Simulation summary

- TaPt (P4/mmm, no. 123): PBEsol bulk modulus B0 272 GPa
- CuTlSe2 (P-4m2, no. 115): PBEsol bulk modulus B0 56 GPa
- Ti4TaCu3 (P4/mmm, no. 123): PBEsol bulk modulus B0 143 GPa
- Rb2NaIrCl6 (I4/m, no. 87): HSE06 bulk modulus B0 22 GPa
- NiO (P42/mmc, no. 131): PBEsol bulk modulus B0 211 GPa [experiment: NiO (Fm-3m): bulk modulus 191 GPa]
- AlB2N2P (I-4m2): PBEsol bulk modulus B0 217 GPa
- CoPt8 (I4/mmm): PET-OMat-S (machine-learned potential) bulk modulus B0 226 GPa
- CaInLiS3 (C2/m): PBEsol bulk modulus B0 63 GPa
- ordered In2CS0.5Se0.5 (I-4, no. 82): PBEsol bulk modulus B0 82 GPa
- Ca2Cu3Si (R-3m, no. 166): PBEsol bulk modulus B0 80 GPa
- LaRh2Pd4 (I4/mmm, no. 139): PBEsol bulk modulus B0 174 GPa
- Be2Si2P3Bi (C2): N12 bulk modulus B0 90 GPa
- AgZn2GaS4 (I-42m, no. 121): PET-OMat-S (machine-learned potential) bulk modulus B0 65 GPa
- Sr2ZnAl3 (Cm, no. 8): PBEsol bulk modulus B0 46 GPa
- Zr4PdAu (P4/mmm, no. 123): PET-OMat-S (machine-learned potential) bulk modulus B0 114 GPa
- MnNi2Pt9 (P-3m1, no. 164): MACE-MPA-0 (machine-learned potential) bulk modulus B0 236 GPa
- Ba2SrSi6 (R-3, no. 148): r2SCAN bulk modulus B0 56 GPa
- GaAlNP (Pmn21): r2SCAN bulk modulus B0 119 GPa
- FeIrSi8 (Cmmm, no. 65): PBEsol bulk modulus B0 158 GPa
- Ni2CuAl (Pmmm, no. 47): MACE-MPA-0 (machine-learned potential) bulk modulus B0 160 GPa
- Ta4Nb4MnFe (Cmmm): PET-OMat-S (machine-learned potential) bulk modulus B0 195 GPa
- ordered Mg0.4Cd0.2Zn0.4Te (R3m, no. 160): PBEsol bulk modulus B0 42 GPa
- Cd4HgZnS6 (P3m1, no. 156): MACE-MPA-0 (machine-learned potential) bulk modulus B0 52 GPa
- Ca3SbBr3 (Pm-3m): PET-MAD-S 1.6 (machine-learned potential) bulk modulus B0 31 GPa